Calculated properties

O3-lithium chromite / HSE06 / net magnetic moment μ 0.00 μB/atom
Ca₂Hf₂Al₆C₇ in P3̄m1, trigonal / r²SCAN / calculated bandgap energy 0.00 eV
Sb₂SiO₅ in C2/c, monoclinic / r²SCAN / V/N 14.0 Å³ per atom
B₄As₃P in P4̄3m, cubic / HSE06 / V/N 13.1 Å³ per atom
silver niobium oxide (AgNbO₃) in R3c, rhombohedral / PBEsol / bulk modulus B0 154 GPa
CuTaO₃ in R3̄c, rhombohedral / r²SCAN+U / net magnetic moment μ 0.00 μB/atom
BaPdS₂ in Cmcm, orthorhombic, neutral sulfur vacancy, S-rich / r²SCAN+rVV10 / formation energy 2.24 eV
W₃O₈(SO₄) in P1, triclinic / HSE06+D3 / V/N 12.8 Å³ per atom